Simulation summary

Calculations on ordered W$_{0.75}$Mo$_{0.25}$STe (P3m1, #156) ((0001) in-plane biaxial strain of -1%) with r2SCAN+D3(BJ) yield a strain energy of 3.046 meV/atom and a mean in-plane stress σ$_{∥}$ (positive = tensile) of -2.297 GPa.
With HSE06, we obtain for CuIn$_{3}$Sb$_{2}$Te$_{2}$ (P$\bar{4}$m2, #115) (uniaxially strained by -2% along [100]) a theoretical minimum direct band gap of 0.494 eV.